Simulation summary

When Sc2CoSn (P4/mmm) is calculated with DFT-r2SCAN (remark: doubtful: it relaxed to a cell whose proportions differ from the given one's by over 8%), the density of states N(E) averaged over approximately E_F ± 0.2 eV is 0.327 states/eV per atom, the average Fermi velocity is 5.144 10⁵ m/s, the spin polarization near E_F is 32.39 %, the highest spin magnetic moment among all atomic sites is 1.714 Bohr magnetons and the local orbital moment on the most magnetic species is 0.049 Bohr magnetons.
When Sc3As2Se (P-3m1) (on the lattice of Sc3As2S) is calculated with DFT-r2SCAN, the elastic modulus C33 is 170.9 GPa, the elastic modulus C44 is 85.66 GPa, the isotropic Poisson ratio (VRH) is 0.239, the longitudinal sound velocity v_l (polycrystalline) is 6.196 km/s, the polycrystalline transverse sound velocity is 3.630 km/s and the Debye temperature (elastic) is 443.8 K.
When Cu2MnSiSe4 (I-42m) is calculated with DFT-PBEsol, the magnetic moment per atom is 0.62 μB per atom.
When Cs4MgCdPb2 (C2/m) is calculated with SOGGA, the compression modulus is 11 GPa.
We ran DFT-PBEsol on Ba2LaAu (Pmmn) and found that its density of states N(E) averaged over approximately E_F ± 0.2 eV is 1.429 states/eV per atom.
We ran DFT-HSE06 on BaCrS2 (P4/nmm) (+3% biaxial strain in the (001) plane, other dimensions held) and found that its magnetic moment per atom is 1.00 μB per atom.
We ran DFT-r2SCAN on Sr2CaO2I2 (C2/m) and found that its volume is 27.1 A^3/atom.
We ran MACE-MPA-0 (machine-learned potential) on InCoS2 (P63/mmc) and found that its compression modulus is 45 GPa.